Calculated properties

## Li5HF4 (R-3m, rhombohedral), point defect Pd_Li (site 2 of 3), 1 out of 20
r2SCAN meta-GGA results
lattice constant a: 2.836 Å
unit-cell edge length c: 35.73 Å
volume change per atom: 3.950 %

## titanium chromium nitride TiCrN (P4/nmm, tetragonal), (1 0 0) face, 4.4-Å-thick slab
MS1 results
remark: doubtful: it includes the strain energy of another functional's geometry
surface energy per unit area: 2.90 J/m2

## ruthenium palladium silicide Ru4PdSi5 (P4/mmm, tetragonal), (1 0 1) face, 11.4-Å-thick slab
HSE06 hybrid DFT results
calculated VBM–CBM gap: 0.00 eV

## Pb2SSe (I41/amd, tetragonal), (1 1 0) face, 8.5-Å-thick slab
HISS+SOC results
electron affinity: 3.76 eV

## thallium zirconium bromide Tl2ZrBr6 (R-3, rhombohedral), point defect Cd_Tl, 1 out of 8
r2SCAN+rVV10 results
lattice constant a: 7.447 Å
unit-cell edge length c: 17.89 Å
mean distance between the dopant and its 9 nearest neighbours: 3.468 Å
volume change per atom: 0.266 %

## calcium peroxide (C2/c, monoclinic), (0 1 0) face, 8.9-Å-thick slab
HSE06 hybrid DFT results
surface energy per unit area: 1.40 J/m2

## RbSO2H (C2/m, monoclinic), point defect F_O (site 2 of 3), 1 out of 16
DFT (PBEsol) results
ΔE_sub: 0.75 eV

## titanium ruthenium cobalt silicide Ti2RuCoSi2 (Pmn21, orthorhombic), (0 1 0) face, 12.2-Å-thick slab
HSE06 hybrid DFT results
electronic DOS in a window of about ±0.2 eV centered on the Fermi energy: 0.445 states/eV per atom

## TiS3 (P21/m), Ir substituting for Ti, 1 in 8
r2SCAN+D3(BJ) results
total spin magnetic moment of the cell: 1 μB
largest atomic spin magnetic moment: 0.271 μB

## Sr2Au3Ga6 intermetallic (P-62m, hexagonal)
r2SCAN meta-GGA results
ΔH_f: -0.55 eV atom⁻¹

## InGa5N5As (Cm), neutral N vacancy (site 4 of 5), 36-atom cell, from the pure elements
DFT-LDA results
remark: doubtful: it includes the strain energy of another functional's geometry
defect formation energy: 1.97 eV

## barium aluminum silicide Ba5Al5Si (P-6m2, hexagonal), neutral point defect v_Ba (16-fold site), 44-atom simulation cell
HSE06 hybrid DFT results
electronic DOS in a window of about ±0.4 eV centered on the Fermi energy: 0.423 states/eV per atom

## yttrium bismuth telluride Y2BiTe (R-3m, rhombohedral), (11-20) face, 6.6-Å-thick slab
AM05 results
work function Φ: 3.15 eV

## Sr2CaAg3 intermetallic (P-3m1, trigonal), (10-10) face, 4.6-Å-thick slab
HSE06 hybrid DFT results
calculated VBM–CBM gap: 0.00 eV

## La8P4S3 (C2/m)
HSEsol results
electronic DOS in a window of about ±0.4 eV centered on the Fermi energy: 0.425 states/eV per atom

## NbRu3 (P63/mmc), (0001) surface, 4.3 Å film
HSE06 hybrid DFT results
remark: doubtful: it includes the strain energy of another functional's geometry
surface energy per unit area: 2.41 J/m2

## BaHg2 intermetallic (Imma, orthorhombic), point defect Au_Hg, 1 out of 16
PET-OMAD-S (machine-learned potential) results
ΔE_sub: 0.16 eV

## RuRh intermetallic, thin film exposing the (10-11) face, ~9 Å thick ({20-21} of the parent hexagonal lattice), outermost Rh replaced by Ni
DFT (PBEsol) results
electronic DOS in a window of about ±0.2 eV centered on the Fermi energy: 1.304 states/eV per atom

## Ti8AgPdZn2 intermetallic (I4/mmm, tetragonal)
r2SCAN+D3(BJ) results
electronic DOS in a window of about ±0.4 eV centered on the Fermi energy: 0.655 states/eV per atom
mixing enthalpy with respect to P4/mmm Ti4AgZn and P4/mmm Ti4PdZn: 6.983 meV/atom

## HfZrCS (P-3m1, trigonal), point defect Te_S, 1 out of 8
r2SCAN meta-GGA results
ΔE_sub: 2.93 eV

## MgAu3Cu intermetallic (C2/c, monoclinic), point defect Sn_Mg, 1 out of 6
PET-OMAD-S (machine-learned potential) results
ΔE_sub: 1.21 eV

## TaIr3 intermetallic (R-3m, rhombohedral), (0001) face, 11.1-Å-thick slab
HSE06 hybrid DFT results
work function Φ: 5.59 eV

## W3CrCN3 (P3m1, trigonal), neutral point defect N_i, 32-atom simulation cell, with respect to the elemental phases
DFT (PBEsol) results
defect formation energy: 3.28 eV

## Rh2BiPS2 (P21, monoclinic)
SCAN+rVV10 results
remark: doubtful: it includes the strain energy of another functional's geometry
ΔH_f: -0.61 eV atom⁻¹

## Au2Zn3 intermetallic (Fdd2, orthorhombic), (1 0 0) face, 9.2-Å-thick slab
HSE06 hybrid DFT results
remark: doubtful: it includes the strain energy of another functional's geometry
surface energy per unit area: 0.71 J/m2

## zirconium titanium carbide Zr2Ti2C3 (C2/m, monoclinic), (0 1 0) face, 6.5-Å-thick slab
SevenNet-l3i5 (machine-learned potential) results
surface energy per unit area: 2.56 J/m2

## NbSn3S7Se (P3m1), Bi substituting for Sn (site 3 of 3), 1 in 9
HSE06+D3(BJ) results
ΔE_sub: 1.77 eV

## TaSiP, thin film exposing the (100) face, ~8 Å thick, indexed on the ordered crystal's axes, outermost Ta replaced by V
PBEsol+SOC results
work function Φ: 4.98 eV

## WMo8 intermetallic (I4/mmm, tetragonal)
EAM (force field) results
lowest optical-branch frequency at the BZ center (negative for an imaginary mode): 120.2 cm-1

## Ba2Au3Zn4Sn intermetallic (C222, orthorhombic), neutral point defect Zn_Au (4-fold site), 30-atom simulation cell, with respect to the elemental phases
SevenNet-l3i5 (machine-learned potential) results
defect formation energy: 0.43 eV

## MgIrO4 (P21/c), (001) surface, 10.0 Å film
DFT (PBEsol) results
calculated VBM–CBM gap: 0.00 eV

## BeZn2SeTe2 (P3m1, trigonal)
r2SCAN+SOC results
remark: doubtful: it includes the strain energy of another functional's geometry
ΔH_f: -0.61 eV atom⁻¹